1. MgZnO2 (Pmn21): PBE G_Hill 37.22 GPa, Hill-averaged Young's modulus 100.6 GPa